First-principles data

According to r2SCAN, an ordered alloy with Sn on 1 of 32 Si sites in Si in Fd-3m (neutral Si31Sn cell of symmetry I-43m, in shear on (111) along [11-2], other stresses relaxed) has a true shear stress (at 1.4% shear strain) of 0.81 GPa, a true shear stress (at 3.5% shear strain) of 1.96 GPa, a true shear stress (at 7% shear strain) of 3.71 GPa, a true shear stress (at 10.5% shear strain) of 5.18 GPa, a true shear stress (at 14% shear strain) of 6.33 GPa and a true shear stress (at 17.5% shear strain) of 7.17 GPa. According to PBEsol, AlN in P63mc (wurtzite structure, in shear on (11-22) along [-1-123], other stresses relaxed) has a true shear stress (at 21% shear strain) of 18.9 GPa, a true shear stress (at 22.9% shear strain) of 19.0 GPa, a true shear stress (at 24.5% shear strain) of 18.9 GPa, a true shear stress (at 26.2% shear strain) of 18.4 GPa and a true shear stress (at 28% shear strain) of 17.5 GPa.